compound  symmetry  functional  result
La-Ni-Al-Sn compound La2Ni4AlSn3  P-4m2  r2SCAN meta-GGA  imaginary part of the interband dielectric function at 3 eV 9.2; imaginary part of the interband dielectric function at 5 eV 8.2
Ca-Pd-Ag compound Ca2Pd3Ag  P6_3/mmc  r2SCAN meta-GGA  imaginary part of the interband dielectric function at 3 eV 10; imaginary part of the interband dielectric function at 5 eV 4.2
Ba-Ni-Pd-Sn compound Ba2NiPd3Sn4  P-4m2  r2SCAN meta-GGA  imaginary part of the interband dielectric function at 0.5 eV 54; imaginary part of the interband dielectric function at 0.75 eV 52; imaginary part of the interband dielectric function at 1 eV 30; imaginary part of the interband dielectric function at 1.25 eV 26; imaginary part of the interband dielectric function at 1.5 eV 18; imaginary part of the interband dielectric function at 2 eV 11
YCu3V4O12 (yttrium copper vanadium oxide)  C2/m  r²SCAN+U  imaginary part of the interband dielectric function at 3 eV 3.3; imaginary part of the interband dielectric function at 5 eV 5.4
Y6SnTe5  C2/m  r²SCAN+rVV10  imaginary part of the interband dielectric function at 3 eV 5.5; imaginary part of the interband dielectric function at 5 eV 8.4
Y2TiRh4As3  P-4m2  r2SCAN meta-GGA  imaginary part of the interband dielectric function at 0.5 eV 46; imaginary part of the interband dielectric function at 0.75 eV 29; imaginary part of the interband dielectric function at 1 eV 19; imaginary part of the interband dielectric function at 1.25 eV 17; imaginary part of the interband dielectric function at 1.5 eV 18; imaginary part of the interband dielectric function at 2 eV 21
Hf-Pt compound HfPt8  I4/mmm  r2SCAN meta-GGA  imaginary part of the interband dielectric function at 0.5 eV 92; imaginary part of the interband dielectric function at 0.75 eV 69; imaginary part of the interband dielectric function at 1 eV 47; imaginary part of the interband dielectric function at 1.25 eV 32; imaginary part of the interband dielectric function at 1.5 eV 27; imaginary part of the interband dielectric function at 2 eV 21
Ca-Pd-Sn compound CaPd5Sn3  Cmcm  r2SCAN meta-GGA  imaginary part of the interband dielectric function at 0.5 eV 77; imaginary part of the interband dielectric function at 0.75 eV 51; imaginary part of the interband dielectric function at 1 eV 42; imaginary part of the interband dielectric function at 1.25 eV 30; imaginary part of the interband dielectric function at 1.5 eV 24; imaginary part of the interband dielectric function at 2 eV 16
pentacopper silicide (Cu5Si)  P-62m  r2SCAN meta-GGA  imaginary part of the interband dielectric function at 0.5 eV 37; imaginary part of the interband dielectric function at 0.75 eV 46; imaginary part of the interband dielectric function at 1 eV 45; imaginary part of the interband dielectric function at 1.25 eV 24; imaginary part of the interband dielectric function at 1.5 eV 12; imaginary part of the interband dielectric function at 2 eV 11
Cu5Zn4Al  P4/mmm  r2SCAN meta-GGA  imaginary part of the interband dielectric function at 3 eV 14; imaginary part of the interband dielectric function at 5 eV 5.4
NaCl-type PaAs  -  r2SCAN meta-GGA  imaginary part of the interband dielectric function at 0.5 eV 53; imaginary part of the interband dielectric function at 0.75 eV 59; imaginary part of the interband dielectric function at 1 eV 23; imaginary part of the interband dielectric function at 1.25 eV 14; imaginary part of the interband dielectric function at 1.5 eV 11; imaginary part of the interband dielectric function at 2 eV 5.3
Ca-Ni-Zn compound Ca2Ni2Zn  C2/c  r2SCAN meta-GGA  imaginary part of the interband dielectric function at 3 eV 8.5; imaginary part of the interband dielectric function at 5 eV 2.9
YFe2B2  I4/mmm  r2SCAN meta-GGA  imaginary part of the interband dielectric function at 3 eV 14; imaginary part of the interband dielectric function at 5 eV 9.6
Sc3Pt2Si3 (scandium platinum silicide)  Cmcm  r2SCAN meta-GGA  imaginary part of the interband dielectric function at 0.5 eV 57; imaginary part of the interband dielectric function at 0.75 eV 41; imaginary part of the interband dielectric function at 1 eV 27; imaginary part of the interband dielectric function at 1.25 eV 22; imaginary part of the interband dielectric function at 1.5 eV 21; imaginary part of the interband dielectric function at 2 eV 16
Ca-Au-Al compound Ca2Au5Al2  P4/mmm  r2SCAN meta-GGA  imaginary part of the interband dielectric function at 3 eV 6.8; imaginary part of the interband dielectric function at 5 eV 4.2
Co-Ni-Zn compound Co2NiZn  P4mm  r2SCAN meta-GGA  imaginary part of the interband dielectric function at 0.5 eV 94; imaginary part of the interband dielectric function at 0.75 eV 86; imaginary part of the interband dielectric function at 1 eV 68; imaginary part of the interband dielectric function at 1.25 eV 53; imaginary part of the interband dielectric function at 1.5 eV 34; imaginary part of the interband dielectric function at 2 eV 20